Simulation summary

| Crystal | Symmetry | System | Functional | Remark | Result |
|---|---|---|---|---|---|
| Co3GaAl2In | C2/m | - | DFT-PBEsol | - | magnetic moment 0.1 μB per atom |
| ordered In0.125Ga0.875P0.625As0.375 | Pm, #6 | P-site N (site 1 of 5), 1 of 10 replaced | optB88-vdW | - | calculated gap between filled and empty levels 0.000 eV |
| calcium tin telluride Ca2SnTe3 | P-3m1, #164 | - | HISS | - | calculated smallest direct gap 1.973 eV; hole mass (harmonic mean over directions) 0.391 m_e |
| CaMg2Cu4 intermetallic | - | (100) slab, ca. 8 Å thick, in the ordered crystal's own setting | hybrid DFT (HSE06) | - | work function 3.8 eV |
| CsK3Sc4Te8 | Imm2 | - | DFT (r2SCAN) | - | mean distance from K to its 6 nearest neighbours 3.543 Å |
| Sc2CrC2 | C2/m | (001) surface, 11.0 Å film | DFT-PBEsol | - | density of states within about 0.2 eV of the Fermi level 0.610 states/eV per atom |
| Cd6ZnS4Se3 | R3m, #160 | S-site P (site 3 of 4), 1 of 12 replaced | DFT (r2SCAN) | - | substitution energy 2.6 eV |
| Fe5Co7 | P3m1 | Ir substituting for Co (site 7 of 7), 14.3% Ir | DFT-PBEsol | doubtful | lattice constant a 2.508 Å; lattice constant c 24.00 Å; mean distance from the doped site to its 12 nearest neighbours 2.533 Å; change in volume per atom 5.875 % |
| magnesium tin oxide MgSn2O3 | Pmmn, #59 | isolated sheet, 2 monolayers | PET-OMAD-S+D3(BJ) (machine-learned potential) | - | cleavage energy 0.7 J/m² |
| LaIn2BiSe4 | P2/m | - | M06-2X | - | calculated widest gap near the Fermi level 2.386 eV; calculated gap between filled and empty levels 2.386 eV |
| CuAl5 intermetallic | P-3m1, #164 | Cu-site Au, 1 of 4 replaced | DFT (r2SCAN) | - | lattice constant a 2.826 Å; lattice constant c 13.28 Å; mean distance from the doped site to its 12 nearest neighbours 2.741 Å; change in volume per atom 1.641 % |
| Au3Ag2In2 intermetallic | P-1, #2 | - | PET-MAD-S 1.6 (machine-learned potential) | - | shear modulus (Hill average) 9.80 GPa; Young's modulus (Hill average) 28.26 GPa; Poisson's ratio (Hill average) 0.442; longitudinal speed of sound in a polycrystal 2.688 km/s; transverse speed of sound in a polycrystal 0.865 km/s; elastic Debye temperature 110.3 K |